Within HSE06 on r²SCAN geometries, an In atom (bonded to 5 O; to 6 O without the defect; 2.51 Å from the defect) at an O vacancy holding one H (charge +1; as H on metal; the missing O was bonded to 4 In; nearest metals In at 2.2 Å, In at 2.3 Å, In at 2.5 Å, In at 2.5 Å and Ga at 3.5 Å) in reduced-density amorphous InGaZnO4 (ρ = 5.53 g cm⁻³) (remark: such values missed their lab check, which had only other elements; a learned potential made the glass) is found to have a quadrupole coupling C_Q of ¹¹⁵In of 256 MHz.

Within PBEsol ΔSCF on r²SCAN+rVV10 geometries, a C atom (in C2H6Si; bonded to 3 H and Si) of the adsorbed product of the step SiMe3* → SiMe2* + Me* (earlier: SiMe3(NMe2) dissociates at its bond to NMe2) on clean (0001) surface of ruthenium (surface concentration Γ = 0.99 nm⁻²) (remark: its lab check passed, but had no case like this; the product may have lower forms) is found to have a core-level C 1s binding energy (from the Fermi level, calibrated to one measured line) of 283.95 eV.